Compound; Case; Theory; Remark; log10(equilibrium coverage) of the molecularly adsorbed species at 250 °C, as a fraction of sites and with reactions neglected
methylated amorphous SiO2 (a model of SiOCH), with 2.8 Si-CH3 and 1.4 OH per nm², carrying the product of O-H* + Ru(EtCp)(dmpd) → O-Ru(EtCp)* + Hdmpd; H2 adsorbed, 1.45 nm² cell, gas at 10 Pa; transition-state theory on rev-vdW-DF2//r2SCAN+rVV10; "not checked against measurements; one patch of a glass that a learned potential made; the precursor's own reaction is doubtful; the slab may have a lower form"; -7.0